BiSbSe2Te, sheet by MACE-MPA-0 (machine-learned potential) -> mean 2D Young's modulus 44.39 N/m
GeSSe, two-dimensional crystal by PET-OMat-S (machine-learned potential) -> mean 2D Young's modulus 56.75 N/m
InSbSe2Te, two-dimensional crystal by PBEsol -> mean 2D Young's modulus 54.78 N/m
ordered CdS0.5Se0.5, two-dimensional crystal by PBE -> mean 2D Young's modulus 57.58 N/m